[PBEsol] MnFe3Co (#44) (remark: doubtful): formation energy = 0.02 eV/atom
[HSE06] Nb3Au (#123), (110) surface, 7.1 Å film (remark: doubtful: it includes the strain energy of another functional's geometry): surface energy = 2.08 J/m2